Simulation summary

LAK run on ordered Sn₀.₂₅Ge₀.₇₅ (R3m), (0001) plane strained biaxially by +1%, remaining dimensions unchanged finished: density of states within about 0.2 eV of the Fermi level = 0.025 states/eV per atom
r2SCAN run on LiIr (P-6m2) finished: density of states within about 0.2 eV of the Fermi level = 0.604 states/eV per atom
PBEsol run on hexagonal close-packed osmium, (11-20) in-plane biaxial strain of +1% finished: density of states within about 0.2 eV of the Fermi level = 0.606 states/eV per atom, mean Fermi velocity = 7.859 10⁵ m/s, energy relative to the unstrained cell = 8.085 meV/atom, mean in-plane stress, positive in tension = 8.980 GPa
PBE run on ordered PtGe₀.₅Si₀.₅ (Pmn2₁), (010) in-plane biaxial strain of +1% finished: density of states within about 0.2 eV of the Fermi level = 0.254 states/eV per atom, energy relative to the unstrained cell = 1.826 meV/atom, mean in-plane stress, positive in tension = 1.913 GPa